Calculated properties

Task: estimate the MACE-MPA-0 (machine-learned potential) result for Al6OsFe2Ti2Hf (Cm, #8).
Answer: shear sound speed (polycrystalline) 2.490 km s⁻¹ and ΘD (elastic) 342.9 K

Task: estimate the r²SCAN result for HgCd3Zn2O6 (P1, #1).
Answer: arithmetic mean of the Voigt and Reuss shear moduli 19.23 GPa, Young's modulus E in the Hill approximation 54.69 GPa, highest zone-center phonon frequency of the computed cell 516.6 cm-1, ν_VRH 0.422, longitudinal acoustic velocity (polycrystalline average) 4.465 km s⁻¹ and shear sound speed (polycrystalline) 1.639 km s⁻¹